Crystal & Symmetry & Theory & G [GPa] & Young's modulus [GPa] \\
\hline
rhombohedral In$_2$ZnS$_4$ & R3m, no. 160 & r2SCAN+rVV10 & 21 & 55 \\